First-principles data

With r2SCAN, we obtain for La2Rh4AuSb3 [#115] a field gradient Vzz (La) of 3.21 ×10²¹ V/m², a field gradient's asymmetry (La) of 0.28, a quadrupole coupling size (La) of 16.0 MHz and a highest NQR line (La) of 3.40 MHz.